First-principles data

ordered Cd0.2Zn0.8S (100) surface in #44, 5.8 Å slab; DFT (LDA) (remark: doubtful: it includes the strain energy of another functional's geometry); surface energy per unit area: 0.73 J/m²
MoSiGe in #153; DFT-PBEsol; strong optical absorption onset E_onset at 10 μm⁻¹: 1.023 eV; R(589 nm): 50.95 %; index of refraction n for 193 nm light: 2.101; k at 193 nm: 3.565